formula	space group	system	experiment	method	remark	result
rock salt PbSe(001)	-	9.2 Å film	PbSe (Fm-3m): electron affinity = 4.2 eV	DFT-PBEsol	-	electron affinity χ 3.77 eV
ZnWO4	C2/c	sheet, 3 layers	-	r2SCAN+rVV10	-	electron affinity χ 4.30 eV
orthorhombic PdS2	-	two-dimensional crystal, 2 layers	-	DFT (LDA)	-	electron affinity χ 4.80 eV
Sn3SiGe4	P-43m, cubic	Al atom occupying a Sn lattice site (Al_Sn), 1 in 12	-	DFT (LDA)	-	substitution energy E_sub 0.00 eV
Hf2TaC3(10-10)	P-3m1, trigonal	8.3 Å film	-	SevenNet-l3i5 (machine-learned potential)	-	surface energy γ 3.42 J/m^2
α-SnO	-	two-dimensional crystal, 2 layers	SnO (P4/nmm): ionisation energy = 4.65 eV (film, p-type, measured in air, photoelectron spectroscopy in air)	r2SCAN+D3(BJ)	-	IP 4.69 eV
ScCuS2	P3m1	(11-20) surface, 3.8 Å film	-	DFT-PBE	-	IP 5.33 eV
Sr4MoWCr2O12	I4/mmm, tetragonal	-	-	DFT-PBE	not the ground state	magnetic moment per atom 0.21 Bohr magnetons per atom
Mg2ZnO3	P2/m, monoclinic	Au atom occupying a Zn lattice site (Au_Zn), 1 in 8	-	AM05	-	calculated largest eigenvalue gap in the neighborhood of the Fermi level 0.941 eV; calculated energy gap between occupied and unoccupied states 0.135 eV
MnCoB2(100)	Pmn2_1, orthorhombic	9.1 Å film	-	DFT-PBE	-	electronic density of states near the Fermi level (within about 0.2 eV) 0.518 states/eV per atom; near-EF spin polarization -46.78 %; highest spin magnetic moment among all atomic sites 2.648 Bohr magnetons
BaSrNb2O6	I4/mmm, tetragonal	Fe atom occupying a Nb lattice site (Fe_Nb), 1 in 6	-	DFT-r2SCAN	-	electronic density of states near the Fermi level (within about 0.4 eV) 0.221 states/eV per atom; near-EF spin polarization -17.16 %; total magnetization of the cell 4.111 Bohr magnetons; highest spin magnetic moment among all atomic sites 3.593 Bohr magnetons
SrCa3Se4	Pm-3m	-	-	r2SCAN+D3(BJ)	doubtful: it includes the strain energy of another functional's geometry	alloy formation enthalpy from the Fm-3m parent compounds SrSe and CaSe 22.79 meV atom⁻¹
ScInN2	R-3m, rhombohedral	-	-	PET-OMat-S (machine-learned potential)	-	bulk modulus B 178 GPa
CuAl3(10-10)	P-3m1, trigonal	4.8 Å film	-	DFT-PBEsol	doubtful: the k-mesh, or the interpolation on it, may be too coarse	electronic density of states near the Fermi level (within about 0.2 eV) 0.210 states/eV per atom
TaPtS3Se	Pm, monoclinic	two-dimensional crystal, 2 layers	-	PBE+D3(BJ)	doubtful	work function φ 4.95 eV
Y2CH2(11-20)	P-3m1, trigonal	3.6 Å film	-	DFT-PBEsol	-	separation of the film's two opposite outermost atomic planes 1.883 Å; minimum distance between any two atoms 2.133 Å
Sn4SiGe3O16	Immm, orthorhombic	-	-	DFT-PBEsol	-	ρ_calc 6.400 g/cm³; mean distance to the closest neighbouring atom 1.896 Å; length of lattice vector a 6.408 Å; lattice constant b 6.526 Å; lattice constant c 12.12 Å; average distance from Ge to its 6 nearest neighbors 1.922 Å
SnZnSe2	R3m	sheet, 3 layers	-	DFT (LDA)	doubtful	work function φ 6.22 eV
In4Se3S	Pmn2_1, orthorhombic	-	-	PBE+D3(BJ)	-	electron effective mass m* 0.09 m_e
zinc blende CdO	-	-	CdO (monteponite, Fm-3m): formation enthalpy = -258.2 kJ/mol	SevenNet-0 (machine-learned potential)	-	ΔHf -1.03 eV per atom
Pt4S4Se3Te	P1	neutral Se-on-Pt antisite (next to 4 S and 2 Se), 24-atom cell, from the pure elements	-	rev-vdW-DF2	-	formation energy 1.75 eV
Ta4N5	I4/m, tetragonal	O atom occupying a N lattice site (O_N) (5-fold site), 1 in 20	-	DFT-PBEsol	-	substitution energy E_sub -1.30 eV
ThAu2Al2	P4/nmm, tetragonal	-	-	DFT-r2SCAN	-	electronic density of states near the Fermi level (within about 0.4 eV) 0.377 states/eV per atom
Lu2Pd2Pb(100)	P4/mbm, tetragonal	7.7 Å film	-	DFT-PBEsol	-	surface energy γ 1.34 J/m^2
In3PAsSb(100)	Imm2, orthorhombic	8.7 Å film	-	DFT-PBEsol	-	surface energy γ 0.52 J/m^2
NbSe2Br2	P-1, triclinic	two-dimensional crystal, 2 layers	-	PBE+D3(BJ)	-	electron effective mass m* 1.82 m_e
GaAl2N3	Cm	Ge substituting for Ga (site 2 of 2), 1 in 6	-	DFT-PBE	-	length of lattice vector a 11.61 Å; lattice constant b 3.163 Å; lattice constant c 7.524 Å; average bond length at the dopant site (4 nearest neighbors) 1.986 Å; volume change per atom 1.096 %
BaSeS3(100)	P2_1/m, monoclinic	21.7 Å film	-	DFT-PBEsol	-	calculated smallest direct gap 0.983 eV
YTiAl2O6	R3, rhombohedral	Pb atom occupying an Al lattice site (Pb_Al) (site 1 of 2), 25% Pb	-	DFT (LDA)	doubtful: the moment doesn't fit the electron count, so bands are partly filled on this k-mesh	total magnetization of the cell 0.849 Bohr magnetons; highest spin magnetic moment among all atomic sites 0.076 Bohr magnetons
SnGeSb2(11-20)	R3m, rhombohedral	7.3 Å film	-	DFT (LDA)	-	surface energy γ 0.43 J/m^2
hexagonal Na3Bi	P6_3/mmc, hexagonal	-	a = 5.459 Å (Na3As type), density = 3.7 g/cm³ (hexagonal, calculated density)	DFT-r2SCAN	-	length of lattice vector a 6.969 Å; lattice constant c 5.601 Å; ρ_calc 3.919 g/cm³; mean distance to the closest neighbouring atom 3.190 Å; minimum distance between any two atoms 3.141 Å
GeSiCSn	P3m1, trigonal	B atom occupying a C lattice site (B_C), under -3% of biaxial strain in the (0001) plane (on the ordered crystal's own axes), 11.1% B	-	DFT-PBEsol	-	length of lattice vector a 3.594 Å; lattice constant c 6.285 Å; d_avg (doped site to nearest atom) 1.974 Å; volume change per atom 0.519 %